h-BN [P63/mmc], Al on B's site next to O on N's site, at the measured lattice, charge -1, atom: B with 2 N at 1.42 to 1.44 Å and 1 O at 1.43 Å, 1.4 Å from the defect | r²SCAN ΔSCF (remark: such values missed their lab check, which had only other elements; less sure, as charge may have moved towards the hole) | B 1s core-level binding energy shift from the defect-free crystal: 0.48 eV | core-hole screening component of the boron 1s XPS chemical shift vs. the defect-free crystal: -0.11 eV
bare α-Al2O3(0001), B atom (in BCl2; bonded to 2 Cl, and to O of the surface) of the adsorbed product of the step BCl3 → BCl2* + Cl*, coverage 0.73 per nm² | HSE06 ΔSCF on r²SCAN+rVV10 geometries (remark: not checked against measurements; the product may have lower forms; less sure, as electrons probably drifted into a level that the hole pulls down) | EB(B 1s) − EB(B 1s of B bonded to 3 Cl in gas-phase BCl3): -0.27 eV
adsorbate-free Cu(100), B atom (bonded to 3 Cl, and to 2 Cu of the surface) of intact adsorbed BCl3, surface coverage 0.99 nm⁻² | r²SCAN ΔSCF on r²SCAN+rVV10 geometries (remark: not checked against measurements) | EB(B 1s) + Φ(adsorbate-free surface) − EB(B 1s of B bonded to 3 Cl in gas-phase BCl3): -4.14 eV | initial-state B 1s binding energy shift (vs. B bound to 3 Cl in gaseous BCl3, work function of the adsorbate-free surface added): -0.63 eV | final-state (FS) term of the B 1s CLS (ref. B bound to 3 Cl in BCl3 gas, adsorbate-free surface WF added): -3.51 eV
HfSiO4 [I4_1/amd], B dopant on a Si site adjacent to a Ti dopant on a Hf site, charge -1, atom: B with 4 O at 1.48 to 1.52 Å, part of the defect | r²SCAN ΔSCF (remark: such values missed their lab check, which had only other elements) | B 1s BE shift referenced to the boron-on-silicon defect with charge -1: 0.11 eV | initial-state B 1s binding-energy shift with respect to the B_Si defect with charge -1: 0.13 eV | final-state contribution to the B 1s core-level shift relative to B on the Si site in charge state -1: -0.02 eV